Calculated properties

orthorhombic Pt3Ni7 in Pmm2, (110)-oriented surface, t_film = 8.4 Å; r²SCAN; surface energy 1.82 J/m²
CaPd6As4 in P-6m2, Si substituting for As (9-fold site), 1 in 12; r²SCAN; lattice constant a 7.376 Å; lattice constant c 3.911 Å; mean distance from the doped site to its 9 nearest neighbours 2.532 Å; change in volume per atom -0.938 %
Nb6SnSe8 in P-3; r²SCAN (remark: doubtful: the average over energy may be far from the value at the Fermi level itself, and can even change the other way); density of states within about 0.4 eV of the Fermi level 0.276 states/eV per atom
hexagonal Hf3RhCo2Al3 in P-62m, (10-10)-oriented surface, t_film = 11.9 Å; HSE; work function 4.03 eV